Simulation summary

* BaCo<sub>2</sub>Ge<sub>2</sub>O<sub>8</sub> (P1): PBE+U maximum spin magnetic moment on a single atom 3.040 Bohr magnetons
* Pb<sub>3</sub>CdSe<sub>4</sub> (C2/m), (100)-plane biaxial strain: +3%: PET-MAD-S 1.6 (machine-learned potential) atomic volume 28.6 Å^3/atom
* Ni<sub>4</sub>MnCu<sub>3</sub> (I4/mmm): SevenNet-0 (machine-learned potential) formation energy per atom -0.01 eV/atom
* ordered Hf<sub>0.6</sub>Zr<sub>0.4</sub>Se<sub>2</sub> (P-3m1): MACE-MPA-0+D3(BJ) (machine-learned potential) formation energy per atom -1.37 eV/atom